Compound	Symmetry	Method	Result
KBiGa2I6	R3	r2SCAN+rVV10	energy of formation -0.6 eV per atom
Cu2Cr3HfSe8	R-3m	r²SCAN	volume 21 Å³ per atom